| crystal | system | theory | remark | net s spin on the atom (in its PAW sphere) [electrons] | net p spin on the atom (in its PAW sphere) [electrons] | net d spin on the atom (in its PAW sphere) [electrons] |
|---|---|---|---|---|---|---|
| InGaZnO4 with an amorphous structure | In atom (neighbours O at 2.03, 2.10, 2.13, 2.24 and 2.25 Å; nearest metal Ga at 3.04 Å; 2.37 Å from the defect) at an O vacancy (charge +1; the missing O was bonded to 3 In and 1 Zn; nearest metals Zn at 1.8 Å, In at 2.2 Å, In at 2.4 Å, In at 2.5 Å and Zn at 3.0 Å) | r²SCAN | a learned potential made the glass; this form is never the stable one in HSE06 | 0.004 | 0.003 | 0.003 |